Calculated properties

Task: estimate the r2SCAN result for an O atom (bonded to 4 Ga at 1.89 to 2.10 Å) in non-crystalline In-Ga oxide of metal composition In:Ga = 1:5 (pristine, quenched model 1) (remark: such values missed their lab check; a learned potential made the glass).
Answer: electric quadrupole coupling constant C_Q of the O-17 nucleus -3.24 MHz and EFG tensor asymmetry 0.49

Task: estimate the r2SCAN result for an O atom (bonded to 4 Zn; 3.03 Å from the defect) at an O vacancy holding two H (charge +2; as one H on metal and a hydroxyl; the missing O was bonded to 1 In and 3 Zn; nearest metals Zn at 1.9 Å, Zn at 2.0 Å, Zn at 2.4 Å, In at 2.6 Å and Ga at 3.1 Å) in In-Ga-Zn oxide (amorphous, 1:1:4 metal atomic ratio) (remark: such values missed their lab check; a learned potential made the glass).
Answer: electric quadrupole coupling constant C_Q of the O-17 nucleus -1.95 MHz and EFG tensor asymmetry 0.71

Q: What does HSE06 on r2SCAN geometries give for an O atom (bonded to 2 In, 1 Ga and 1 Zn at 1.91 to 2.32 Å) in In-Ga-Zn oxide (amorphous, 2:1:2 metal atomic ratio) (pristine, quenched model 2) (remark: such values missed their lab check; a learned potential made the glass; the sign means little, as η is near 1)?
A: The electric quadrupole coupling constant C_Q of the O-17 nucleus is 2.76 MHz.

Task: estimate the r2SCAN with semicore states result for an O atom (bonded to 3 In and 1 Zn at 2.07 to 2.32 Å) in InGaZnO4 (amorphous, low density, 5.53 g/cm³) (pristine, quenched model 1) (remark: such values missed their lab check; a learned potential made the glass).
Answer: electric quadrupole coupling constant C_Q of the O-17 nucleus 2.92 MHz

Task: estimate the r2SCAN result for an O atom (bonded to 2 In and 1 Zn; 2.95 Å from the defect) at interstitial H (charge -1; as H on metal; nearest metals Zn at 1.8 Å, In at 1.9 Å, Zn at 2.5 Å, In at 2.7 Å and Ga at 3.3 Å) in In-Ga-Zn oxide (amorphous, 3:1:2 metal atomic ratio) (remark: such values missed their lab check; a learned potential made the glass; usually not the lowest form at this charge; includes a lasting rearrangement of the glass).
Answer: electric quadrupole coupling constant C_Q of the O-17 nucleus 5.63 MHz and EFG tensor asymmetry 0.24

Task: estimate the LAK on r2SCAN geometries result for an O atom (bonded to 2 Ga and 1 Zn at 1.79 to 1.94 Å) in In-Ga-Zn oxide (amorphous, 1:1:2 metal atomic ratio) (pristine, quenched model 1) (remark: such values missed their lab check; a learned potential made the glass).
Answer: electric quadrupole coupling constant C_Q of the O-17 nucleus 4.04 MHz

Q: What does LAK on r2SCAN geometries give for an O atom (neighbours In at 2.09 Å (which has 6 O), In at 2.09 Å (6 O), In at 2.19 Å (6 O); 2.58 Å from the defect) at interstitial H (charge -1; as H on metal; nearest metals Ga at 1.5 Å, In at 2.3 Å, In at 2.5 Å, In at 3.3 Å and Ga at 3.4 Å) in non-crystalline In-Ga oxide of metal composition In:Ga = 3:1 (remark: such values missed their lab check; a learned potential made the glass; usually not the lowest form at this charge; includes a lasting rearrangement of the glass)?
A: The electric quadrupole coupling constant C_Q of the O-17 nucleus is 3.53 MHz and the EFG tensor asymmetry is 0.18.

Q: What does LAK on r2SCAN geometries give for an O atom (bonded to 1 In and 2 Ga; 2.65 Å from the defect) at an O vacancy holding two H (charge 0; as two H on metals; the missing O was bonded to 2 Ga and 1 Zn; nearest metals Ga at 1.7 Å, Zn at 2.0 Å, Ga at 2.0 Å, Ga at 3.1 Å and In at 3.4 Å) in In-Ga-Zn oxide (amorphous, 1:3:2 metal atomic ratio) (remark: such values missed their lab check; a learned potential made the glass)?
A: The electric quadrupole coupling constant C_Q of the O-17 nucleus is 5.02 MHz.

Task: estimate the HSE06 on r2SCAN geometries result for an O atom (neighbours Zn at 1.91 Å (which has 4 O), Zn at 1.93 Å (3 O), In at 2.19 Å (5 O), In at 2.41 Å (6 O); 3.43 Å from the defect) at an O vacancy (charge +2; the missing O was bonded to 2 In and 1 Zn; nearest metals In at 2.0 Å, In at 2.1 Å, Zn at 2.8 Å, Zn at 3.3 Å and Zn at 3.5 Å) in amorphous In-Zn oxide (In:Zn = 1:1) (remark: such values missed their lab check; a learned potential made the glass).
Answer: electric quadrupole coupling constant C_Q of the O-17 nucleus 2.86 MHz and EFG tensor asymmetry 0.31

Q: What does HSE06 on r2SCAN geometries give for an O atom (bonded to 3 Ga; 3.65 Å from the defect) at interstitial H (charge -1; as H on metal; nearest metals Ga at 1.5 Å, Ga at 1.9 Å, Ga at 2.9 Å, Ga at 3.2 Å and Ga at 3.3 Å) in amorphous Ga2O3 (remark: such values missed their lab check; a learned potential made the glass; usually not the lowest form at this charge)?
A: The electric quadrupole coupling constant C_Q of the O-17 nucleus is 4.18 MHz.

Q: What does HSE06 on r2SCAN geometries give for an O atom (bonded to 2 Ga and 2 Zn; 3.45 Å from the defect) at interstitial H (charge -1; as a hydroxyl; nearest metals Zn at 2.3 Å, Zn at 2.4 Å, Ga at 2.4 Å, Zn at 2.7 Å and Zn at 2.9 Å) in amorphous In-Ga-Zn oxide (In:Ga:Zn = 1:3:6) (remark: such values missed their lab check; a learned potential made the glass; metals trap two of the electrons, and in HSE06 such forms are almost never as stable as charge +1)?
A: The electric quadrupole coupling constant C_Q of the O-17 nucleus is 2.06 MHz.

Q: What does r2SCAN give for an O atom (bonded to 1 In and 3 Zn; to 1 In and 4 Zn without the defect; 3.73 Å from the defect) at an O vacancy holding one H (charge +1; as H on metal; the missing O was bonded to 2 In and 1 Ga; nearest metals In at 2.1 Å, In at 2.4 Å, Zn at 2.6 Å, Ga at 2.7 Å and Zn at 3.1 Å) in amorphous In-Ga-Zn oxide (In:Ga:Zn = 2:1:1) (remark: such values missed their lab check; a learned potential made the glass)?
A: The electric quadrupole coupling constant C_Q of the O-17 nucleus is 1.75 MHz and the EFG tensor asymmetry is 0.26.

Q: What does LAK on r2SCAN geometries give for an O atom (bonded to 5 In; 2.94 Å from the defect) at an O vacancy holding one H (charge +1; as H on metal; the missing O was bonded to 3 In; nearest metals In at 1.9 Å, In at 2.0 Å, In at 2.9 Å, In at 3.6 Å and In at 3.7 Å) in amorphous-phase In2O3 (remark: such values missed their lab check; a learned potential made the glass)?
A: The electric quadrupole coupling constant C_Q of the O-17 nucleus is -1.49 MHz.

Q: What does LAK on r2SCAN geometries give for an O atom (bonded to 2 In and 2 Zn; 3.14 Å from the defect) at an O vacancy holding two H (charge 0; as two H on metals; the missing O was bonded to 3 In; nearest metals In at 1.9 Å, In at 2.2 Å, In at 2.3 Å, Zn at 2.9 Å and Zn at 3.2 Å) in amorphous In-Ga-Zn oxide (In:Ga:Zn = 4:2:3) (remark: such values missed their lab check; a learned potential made the glass)?
A: The electric quadrupole coupling constant C_Q of the O-17 nucleus is 1.77 MHz.

Q: What does LAK on r2SCAN geometries give for an O atom (bonded to 3 In and 1 Zn; 2.63 Å from the defect) at an O vacancy holding two H (charge +2; as one H on metal and a hydroxyl; the missing O was bonded to 1 In and 3 Zn; nearest metals Zn at 2.0 Å, Zn at 2.3 Å, Zn at 2.4 Å, In at 2.4 Å and Zn at 3.2 Å) in non-crystalline In-Zn oxide of metal composition In:Zn = 1:3 (remark: such values missed their lab check; a learned potential made the glass; the sign means little, as η is near 1)?
A: The electric quadrupole coupling constant C_Q of the O-17 nucleus is 3.06 MHz.

Q: What does HSE06 on r2SCAN geometries give for an O atom (bonded to 2 Ga and 1 Zn; 3.85 Å from the defect) at interstitial H (charge +1; as a hydroxyl; nearest metals Ga at 2.4 Å, Ga at 2.5 Å, Ga at 2.5 Å, Zn at 2.6 Å and Zn at 2.7 Å) in non-crystalline Ga-Zn oxide of metal composition Ga:Zn = 1:1 (remark: such values missed their lab check; a learned potential made the glass)?
A: The electric quadrupole coupling constant C_Q of the O-17 nucleus is 6.06 MHz.

Q: What does LAK on r2SCAN geometries give for an O atom (neighbours Ga at 1.88 Å (which has 4 O), Ga at 1.89 Å (4 O), In at 2.08 Å (5 O); 2.37 Å from the defect) at interstitial H (charge -1; as H on metal; nearest metals Ga at 1.7 Å, Ga at 2.2 Å, In at 2.3 Å, In at 2.9 Å and Ga at 3.1 Å) in non-crystalline In-Ga oxide of metal composition In:Ga = 1:1 (remark: such values missed their lab check; a learned potential made the glass; usually not the lowest form at this charge; includes a lasting rearrangement of the glass)?
A: The electric quadrupole coupling constant C_Q of the O-17 nucleus is 4.45 MHz and the EFG tensor asymmetry is 0.64.

Task: estimate the HSE06 on r2SCAN geometries result for an O atom (bonded to 3 Ga; 3.74 Å from the defect) at interstitial H (charge -1; as H on metal; nearest metals Ga at 1.6 Å, Zn at 2.1 Å, Ga at 2.7 Å, Ga at 3.1 Å and Ga at 3.2 Å) in amorphous In-Ga-Zn oxide (In:Ga:Zn = 1:2:1) (remark: such values missed their lab check; a learned potential made the glass; usually not the lowest form at this charge; includes a lasting rearrangement of the glass).
Answer: electric quadrupole coupling constant C_Q of the O-17 nucleus 5.75 MHz

Q: What does HSE06 on r2SCAN geometries give for an O atom (neighbours Ga at 1.83 Å (which has 5 O), In at 2.10 Å (5 O), In at 2.16 Å (4 O); 3.34 Å from the defect) at an O vacancy (charge 0; the missing O was bonded to 3 In and 1 Zn; nearest metals In at 1.7 Å, In at 1.8 Å, In at 2.7 Å, Zn at 2.7 Å and In at 3.6 Å) in In-Ga-Zn oxide (amorphous, 5:1:3 metal atomic ratio) (remark: such values missed their lab check; a learned potential made the glass; the sign means little, as η is near 1)?
A: The electric quadrupole coupling constant C_Q of the O-17 nucleus is 4.65 MHz and the EFG tensor asymmetry is 0.84.

Task: estimate the HSE06 on r2SCAN geometries result for an O atom (bonded to 2 In and 2 Zn; 2.41 Å from the defect) at interstitial H (charge -1; as H on metal; nearest metals Zn at 1.6 Å, Zn at 1.9 Å, Zn at 2.1 Å, Zn at 2.3 Å and Zn at 3.0 Å) in In-Ga-Zn oxide (amorphous, 2:1:3 metal atomic ratio) (remark: such values missed their lab check; a learned potential made the glass; usually not the lowest form at this charge; the sign means little, as η is near 1).
Answer: electric quadrupole coupling constant C_Q of the O-17 nucleus -3.28 MHz